Simulation summary

Sr3Pt4Zn4 [Immm]
functional: GAM
remark: doubtful
N(E) within ~0.4 eV of E_F: 0.355 states/eV per atom

Zn5MgSSe5 [Pm], P atom occupying a Se lattice site (P_Se) (site 5 of 5), 1 of 10 replaced
functional: EV93
remark: doubtful: the moment doesn't fit the electron count, so bands are partly filled on this k-mesh
calculated widest gap in the density of states around E_F: 2.021 eV
calculated energy separation between the highest filled and lowest empty states: 0.000 eV

Ag3Yb5 [Fmmm], Hf atom occupying an Yb lattice site (Hf_Yb) (9-fold site), 1 of 20 replaced
functional: DFT (PBEsol)
remark: doubtful
N(E) within ~0.4 eV of E_F: 6.221 states/eV per atom

OsSr3O6 [P-1], neutral Sr vacancy defect (Vac_Sr) (5-fold site), 30-atom supercell
functional: hybrid DFT (HSE06)
DOS spin polarization near E_F: 95.31 %
total spin magnetic moment of the cell: 4 μB
highest spin magnetic moment among all atomic sites: 0.964 μB